Calculated properties

the gas-phase reaction MoO2I → MoOI + O | CCSD(T)//PBE0-D3(BJ) (remark: not checked against measurements) | enthalpy change for the reaction at 298 K 606.0 kJ/mol
gas-phase reaction Te(OiPr)2 → TeH(OiPr) + Me2CO | r2SCAN-D4//PBE0-D3(BJ) (remark: not checked against measurements) | ΔH(298 K) of reaction 37.6 kJ/mol